Q: What does RPBE//r²SCAN+rVV10 give for the ligand transfer F* + SiBr4 → Br* + SiFBr3, which hands Br to a top In atom (originally bonded to 3 O and 3 F) on fluorinated bixbyite In2O3(111), with 3.4 F per nm² (1.78 nm² cell) (remark: r2SCAN+rVV10 missed its lab check on barriers; a higher saddle may lie on the way; a lower path may exist; the barrier may be largely the molecule's release from another site)?
A: The transition-state energy (relative to the separated reactants) is 1.66 eV and the reverse barrier (from the adsorbed products) is 2.04 eV.

Task: estimate the HSE06 ΔSCF on r²SCAN geometries result for an O atom (neighbours Ga at 1.81 Å (which has 4 O), Zn at 1.95 Å (4 O), Zn at 1.95 Å (4 O)) in a-InGaZnO (In:Ga:Zn = 1:1:4) (defect-free, melt-quenched sample 5) (remark: not checked against measurements; a learned potential made the glass).
Answer: core-level O 1s binding-energy shift (relative to its element's mean in the defect-free film) -0.37 eV

Q: What does r²SCAN+rVV10 on rescaled r²SCAN geometries give for an interstitial O atom in hexagonal MoP (P-6m2, No. 187) (most stable position, O coordination: 3 Mo + 6 P, O source: O2(g)) (remark: not checked against measurements)?
A: The solution energy (without zero-point energy) is 0.14 eV and the solution energy (with zero-point energy from r2SCAN) is 0.18 eV.

Task: estimate the r²SCAN result for N on O's site next to S on O's site in α-quartz SiO2 (P3221) (in its lowest form at each charge) (remark: the supercell may bias an open shell's anisotropy; not checked against measurements).
Answer: lowest principal value of the elastic dipole (positive if it expands the crystal) (charge 0) 2.0 eV, middle principal value of the elastic dipole (positive if it expands the crystal) (charge 0) 3.6 eV and highest principal value of the elastic dipole (positive if it expands the crystal) (charge 0) 8.6 eV

Q: What does r²SCAN give for Hf0.5Zr0.5O2 + 3.12 at.% Mg + 6.25 at.% Ta (cation basis), orthorhombic Pbca, antipolar (relaxed lattice parameters and positions (zero stress), one Zr15Hf14Ta2MgO64 SQS, no configurational averaging) (remark: not checked against measurements)?
A: The energy relative to the polar Pca21 phase is -12.2 meV per formula unit.

Q: What does r²SCAN give for Nb-doped MgZnO2 (Pmc2₁) with 3.12% of the Zn sites replaced by Nb (6.6×10²⁰ cm⁻³) (atomically ordered alloy, neutral dopants on a regular lattice, r2SCAN cell of the dopant-free crystal, SOC off) (remark: not checked against measurements)?
A: The band velocity relative to the undoped band's (corrected for the array's band folding, at the Fermi surface) is 0.98, the spectral weight kept by the unfolded band (at the Fermi surface) is 97 %, the share of the band on Nb (at the Fermi surface) is 1.3 % and the share of the band on the replaced atom before doping (at the Fermi surface) is 1.0 %.

Q: What does r²SCAN+rVV10 give for Hf0.5Zr0.5O2 (polar orthorhombic, No. 29) doped with Ba and Ta on 3.12% and 6.25% of the cation sites respectively (relaxed lattice parameters and positions (zero stress), one Zr15Hf14Ta2BaO64 SQS, no configurational averaging)?
A: The density is 8.262 g/cm³ and the effective polar phonon frequency is 297 cm-1.

Task: estimate the r²SCAN+rVV10 result for In/Gd co-substituted wurtzite AlN with cation-site fractions of 8.33% In and 8.33% Gd (zero stress, single Al40In4Gd4N48 SQS, lowest-energy unconstrained switching path found, 48 f.u. reversed) (remark: 4f levels left out).
Answer: volume per cation site (at the transition state) 23.08 Å³, c/a ratio (at the transition state) 1.612 and calculated band gap (at the transition state) 3.21 eV

Q: What does HSE06-D3(BJ)//r²SCAN+rVV10 give for the reaction SiH3* → SiH2* + H* (further dissociation; following SiH3(NiPr2) → SiH3* + NiPr2*; the grafted Si is bonded to one Ge of the surface) on bare Ge(100), with buckled dimers (p(2×2)) (surface supercell of 1.28 nm²) (remark: not checked against measurements; a lower path may exist; a spin crossing wasn't calculated; a state may be no true minimum; a structure isn't fully relaxed)?
A: The reverse barrier is 1.12 eV.

Q: What does HSE06 give for the S-N pair (S_Si–N_i) in diamond cubic Si (Fd-3m, No. 227) (lowest-energy configuration for each charge state)?
A: The transition level above valence band (+1/0) is 1.10 eV, the pressure coefficient of the transition level's height above the valence band (+1/0) is -6 meV/GPa and the pressure coefficient of the transition level's depth below the conduction band (+1/0) is -12 meV/GPa.

Q: What does ωB97M-V//r²SCAN+rVV10 give for the reaction OH* + MeOH → OMe* + H2O (surface group's replacement) on hydroxylated β-Ga2O3(010) with 5.8 terminal and 5.8 bridging OH/nm² (surface supercell of 1.37 nm²) (remark: not checked against measurements; the barrier may be largely the molecule's release from another site)?
A: The activation barrier (from the adsorbed state) is 0.82 eV, the transition-state energy (relative to the separated reactants) is -0.21 eV, the reverse barrier (from the adsorbed products) is 0.39 eV and the overall barrier (largest rise from any state to a later one, desorption included) is 1.00 eV.

Q: What does harmonic transition-state theory on rev-vdW-DF2 give for the reaction SiH2Cl2* → SiHCl2* + H* on Si-terminated CoSi2(111) precovered with 2.7 Me-amd per nm² (1.49 nm² cell, Me-amd: N,N'-dimethylacetamidinate) (remark: this method missed its lab check on clean surfaces' barriers; the layer rearranges into a lower form than its reference; the layer has a lower arrangement that the search missed)?
A: The log10 of the backward rate constant in s⁻¹ (300 °C, per site at unit coverages) is 6.2.

Q: What does LAK on r²SCAN geometries give for an O atom (bonded to 2 In and 2 Zn; 2.97 Å from the defect) at an O vacancy (charge 0; the missing O was bonded to 3 In and 2 Zn; nearest metals In at 1.5 Å, In at 2.3 Å, In at 2.4 Å, Zn at 2.4 Å and Zn at 2.5 Å) in a-InGaZnO (In:Ga:Zn = 4:1:1) (remark: such values missed their lab check; a learned potential made the glass)?
A: The quadrupole coupling C_Q of ¹⁷O is -1.37 MHz.

Q: What does harmonic transition-state theory on RPBE//rev-vdW-DF2 give for the reaction MoH2Cp2* → MoH2(Cp)* + (Cp)* on Mo(111) (remark: the barrier may be far too high, as the path may not begin at the reactant's lowest pose; it probably has a faster way to split; no saddle, as the path falls straight to the products)?
A: The log10 of the backward rate constant in s⁻¹ (300 °C, per site at unit coverages) is -6.3 and the log10 of the reaction probability per collision from the gas (300 °C) is 0.0.

Q: What does r²SCAN ΔSCF on r²SCAN+rVV10 geometries give for a surface W atom (bonded to 10 W, and to B of the adsorbate; level with the adsorbate-free surface's top heavy atom) beside the adsorbed product of the step BCl3 → BCl2* + Cl* on bare W(110) (coverage 0.88 per nm²) (remark: its lab check passed, but had no case like this; the product may have lower forms)?
A: The core-level W 4f7/2 binding energy (from the Fermi level, calibrated to one measured line) is 30.94 eV, the core-level W 4f7/2 binding-energy shift (relative to the substrate's own line) is -0.45 eV, the initial-state part of the W 4f7/2 shift (relative to the substrate's own line) is -0.35 eV and the final-state (screening) part of the W 4f7/2 shift (relative to the substrate's own line) is -0.10 eV.

Task: estimate the r²SCAN result for a Ga atom (bonded to 4 O; 3.66 Å from the defect) at an O vacancy holding one H (charge -1; as H on metal; the missing O was bonded to 2 Ga and 1 Zn; nearest metals Ga at 1.2 Å, Ga at 1.8 Å, Zn at 2.1 Å, Ga at 3.4 Å and Ga at 3.7 Å) in Ga-Zn-O in the amorphous phase (Ga:Zn at. ratio 1:1) (remark: such values missed their lab check; a learned potential made the glass; metals trap two of the electrons).
Answer: quadrupole coupling C_Q of ⁷¹Ga -20.2 MHz and field-gradient asymmetry η 0.55

Q: What does DD-RSH-CAM give for interstitial C in luzonite Ga3AlAs4 (P-43m) (an ordered alloy) (remark: a lower state may be missing; a charge may not be stable; this method missed its lab check)?
A: The transition level above valence band (-1/-2) is 1.64 eV and the transition level below conduction band (-1/-2) is 0.25 eV.

Q: What does r²SCAN on HSE06 geometries give for the Al-O pair (Al_C–O_C) in diamond (C) (charge 0, spin 1/2, about Cs symmetry, nucleus: C with 4 C at 1.53 to 1.55 Å, 2.34 Å from the atom with the most spin) (remark: in a test radical the isotropic part was over 25% off the all-electron value)?
A: The isotropic ¹³C hyperfine coupling a is 31.7 MHz and the axial ¹³C hyperfine coupling b (A∥ = a + 2b) is 3.62 MHz.

Q: What does DD-PBE0 on HSE06 geometries give for Mg on Al's site next to a vacancy of N in wurtzite AlN (P63mc) (charge -1, spin 1/2, about Cs symmetry, nucleus: Al with 4 N at 1.88 to 1.89 Å, 3.04 Å from the atom with the most spin) (remark: the sign means little, as η is near 1)?
A: The quadrupole coupling eQVzz/h of ²⁷Al is -0.82 MHz.

Task: estimate the LAK ΔSCF on r²SCAN geometries result for a-InGaZnO (In:Ga:Zn = 1:3:2) (defect-free, melt-quenched sample 6) (remark: such values missed their lab check; a learned potential made the glass).
Answer: change in the mean binding-energy difference O 1s less In 3d (relative to crystalline In2O3) 0.36 eV, change in the mean binding-energy difference O 1s less Ga 2p (relative to crystalline β-Ga2O3) -0.11 eV and change in the mean binding-energy difference O 1s less Zn 2p (relative to crystalline ZnO) -0.19 eV

Task: estimate the PBEsol on HSE06 geometries result for the F-Si pair (F_O–Si_La) in hexagonal La2O3 (P-3m1, No. 164) (charge +1, spin 1/2, on the O site with 6 La at a mean 2.73 Å, about C1 symmetry, nucleus: O with 4 La at 2.32 to 2.43 Å, 4.57 Å from the atom with the most spin) (remark: this charge is never the stable one; the cell is far too small for this state).
Answer: isotropic ¹⁷O hyperfine coupling a -0.31 MHz, axial ¹⁷O hyperfine coupling b (A∥ = a + 2b) -3.27 MHz, quadrupole coupling eQVzz/h of ¹⁷O 0.83 MHz and net spin on the atom (in its Voronoi cell) 0.068 electrons

Q: What does rev-vdW-DF2 give for *CH3 → *CH2 + *H on the Al/Ru-terminated RuAl(110) facet (remark: this method missed its lab check)?
A: The activation barrier from the adsorbed reactant is 0.30 eV.

Q: What does RPBE//rev-vdW-DF2 give for *Al(C2H5)3Cl + *Cu → *Al(C2H5)2Cl + *Cu(C2H5) on CuAl(001) (η2, Al/Cu-terminated, cell axes b < c < a) (remark: this method puts whole depositions too far uphill)?
A: The reaction energy (each species adsorbed separately) is -0.70 eV.

Q: What does r²SCAN+rVV10 give for a tetragonal PbTiO3(001) thin film (space group P4mm) with iridium (001) top and bottom electrodes shorted together (film 16 cation planes thick, bottom/top terminal layers TiO2/PbO, fcc Ir electrodes adopting the film's in-plane lattice parameter, abrupt, single-domain, polarization directed away from the upper interface) (remark: the same calculation in HSE06 missed its lab check; carriers spilled into the film in r2SCAN+rVV10, so barriers and fields reflect a pinned band edge, not the interface)?
A: The electron barrier (interface that the polarization points away from) is 0.72 eV, the electron barrier (interface that the polarization points toward) is -0.49 eV, the hole barrier (interface that the polarization points away from) is 1.26 eV and the hole barrier (interface that the polarization points toward) is 2.47 eV.